Calculated properties

monoclinic BaSeS (Cc, monoclinic) | LDA | cell volume per atom 29.3 A^3/atom
NbVP2 (Imm2), (010) surface, 8.2 Å film | PET-MAD-S 1.6 (machine-learned potential) | surface energy γ 2.82 J m⁻²